Simulation summary

1. Cs1 Ho1 S4 Si1 in P2<sub>1</sub>2<sub>1</sub>2<sub>1</sub>, No. 19: DFT (r2SCAN) E<sub>form</sub> -1.67 eV atom⁻¹
2. Al8 Ni1 Sc2 in P4/mmm, No. 123: DFT (r2SCAN) E<sub>form</sub> -0.50 eV atom⁻¹
3. Cs3HTe2 in P21/c: r²SCAN+rVV10 E<sub>form</sub> -0.94 eV atom⁻¹
4. AlMo4Se8 in F-43m: DFT (r2SCAN) E<sub>form</sub> -0.75 eV atom⁻¹
5. Ge3 Te4 in R-3m, No. 166: rev-vdW-DF2 E<sub>form</sub> -0.06 eV atom⁻¹
6. La3 O7 P1 in C2/m, No. 12: DFT (r2SCAN) E<sub>form</sub> -3.50 eV atom⁻¹
7. Zr2GeAsTe2 in P-4m2: r²SCAN+rVV10 E<sub>form</sub> -0.98 eV atom⁻¹
8. AgMo7Se16 in Cm: r²SCAN+rVV10 E<sub>form</sub> -0.53 eV atom⁻¹
9. Sc4HfN5 in I4/mmm: DFT (r2SCAN) E<sub>form</sub> -2.17 eV atom⁻¹
10. Ac1 Al1 Pt1 in P2<sub>1</sub>3, No. 198: DFT (r2SCAN) E<sub>form</sub> -1.11 eV atom⁻¹
11. Mg1 O24 S6 Sn2 Zn1 in R3, No. 146: r²SCANh E<sub>form</sub> -1.64 eV atom⁻¹
12. O6 Pd1 Sr2 Ti1 in R-3, No. 148: DFT (r2SCAN) E<sub>form</sub> -2.54 eV atom⁻¹
13. monoclinic manganese(II) metavanadate: DFT (r2SCAN) E<sub>form</sub> -2.46 eV atom⁻¹ [expt.: formation enthalpy -477.9 kcal/mol, or -2.303 eV/atom (powder, 298.15 K, from the elements, solution calorimetry)]
14. Rh3 Ru5 in Pmm2, No. 25: DFT (r2SCAN) E<sub>form</sub> 0.00 eV atom⁻¹
15. olivine-type NaErGeO<sub>4</sub>: DFT (r2SCAN) E<sub>form</sub> -2.72 eV atom⁻¹
16. Co1 Mn3 Si4 in R3, No. 146: DFT (r2SCAN) E<sub>form</sub> -0.33 eV atom⁻¹
17. As4 Si3 in I-42m, No. 121: DFT (r2SCAN) E<sub>form</sub> -0.05 eV atom⁻¹
18. Al2 Pd3 in I4/mmm, No. 139: DFT (r2SCAN) E<sub>form</sub> -0.85 eV atom⁻¹
19. FeCo3Ge in Cmcm: DFT (r2SCAN) E<sub>form</sub> -0.13 eV atom⁻¹
20. Cr1 Cu7 O48 Y24 in P-1, No. 2: r²SCANh E<sub>form</sub> -3.11 eV atom⁻¹
21. S1 Sc2 in P-3m1, No. 164: r²SCAN+rVV10 E<sub>form</sub> -1.42 eV atom⁻¹
22. Ni3 Sc1 Si2 in C2/m, No. 12: DFT (r2SCAN) E<sub>form</sub> -0.76 eV atom⁻¹
23. Ag3 Ge1 Te4 in Pm-3m, No. 221: r²SCAN+rVV10 E<sub>form</sub> -0.03 eV atom⁻¹
24. Er1 O4 Pa1 in P4/mmm, No. 123: DFT (r2SCAN) E<sub>form</sub> -4.05 eV atom⁻¹